Simulation summary

WC predicts that MgScNO (space group P4/mmm) has an atomic volume of 10.6 Å³ per atom.
PET-OMat-S (machine-learned potential) gives Ba2Zn (space group Amm2) (remark: doubtful: it relaxed to a cell whose proportions differ from the given one's by over 8%) an atomic volume of 48.0 Å³ per atom.